First-principles data

Task: estimate the PBE+U result for Lu3CoO6 (space group Cmc21, orthorhombic).
Answer: total magnetic moment per atom 0.4 μ_B/atom

Q: What does PET-OMat-S (machine-learned potential) give for Mo3Co3SnGeSi2 (space group Pm, monoclinic)?
A: The enthalpy of formation is -0.1 eV/atom.

Q: What does WC give for Pb2BiTaO6 (space group Amm2, orthorhombic) (remark: doubtful: it includes the strain energy of another functional's geometry)?
A: The enthalpy of formation is -1.7 eV/atom.

Task: estimate the MACE-MPA-0 (machine-learned potential) result for BaS (space group Fm-3m) (on the lattice of PbS).
Answer: polycrystalline shear modulus in the Voigt-Reuss-Hill approximation 31.62 GPa, Young's modulus E in the Hill approximation 84.55 GPa, elastic modulus C11 209.2 GPa, elastic modulus C12 25.02 GPa, elastic modulus C44 12.40 GPa and ν_H 0.337

Q: What does LDA give for In2SeS (space group R3m, rhombohedral)?
A: The elastic modulus C13 is 16.72 GPa, the elastic modulus C33 is 36.65 GPa and the elastic modulus C44 is 10.99 GPa.

Q: What does PBE0@PBE give for MgCd2SSe2 (space group Imm2, orthorhombic)?
A: The theoretical electronic band gap is 2.7 eV.

Q: What does GGA-PBEsol give for PtPdGeSi (space group Pmn21) (on the lattice of PtNiGeSi)?
A: The theoretical electronic band gap is 0.0 eV.

Task: estimate the GGA-PBEsol result for Cd3HgS4 (space group P3m1, trigonal) (uniaxial [11-20] strain of +1%).
Answer: conduction-band effective mass 0.07 m₀

Task: estimate the LDA result for TiO2 (space group C2/c).
Answer: theoretical smallest valence-to-conduction band gap at the same k-point 3.270 eV
When TiO2 (anatase, I41/amd) is measured, the smallest direct gap is 3.5 eV.

Q: What does GGA-PBEsol give for HfCo6Ge6 (space group P6/mmm, hexagonal)?
A: The cell volume per atom is 13 Å³ per atom.

Q: What does GGA-PBE give for LaCu2Si2 (space group I4/mmm) (+3% uniaxial strain along [110])?
A: The DOS near E_F (about ±0.2 eV) is 0.297 states/eV per atom.

Q: What does GGA-PBEsol give for Bi4NO4Br (space group C2/m) (-1.5% uniaxial strain along [010])?
A: The theoretical smallest valence-to-conduction band gap at the same k-point is 0.556 eV.